DFT results

crystal  symmetry  theory  remark  highest zone-center phonon [cm-1]
MgPt5P  P4/mmm  r2SCAN  without LO-TO splitting  334